First-principles data

RPA@r2SCAN run on PNSe (I212121) finished: formation energy from the elements = 0.04 eV per atom
DFT (r2SCAN) run on MgHg₃Ir₂Cu₆ (R3m, rhombohedral) finished: formation energy from the elements = 0.08 eV per atom
hybrid DFT (HSE06) run on RbZnGaBr6 (P312) finished: formation energy from the elements = -1.18 eV per atom
SCAN run on YLaSi₂ (Amm2, orthorhombic) finished: formation energy from the elements = -0.81 eV per atom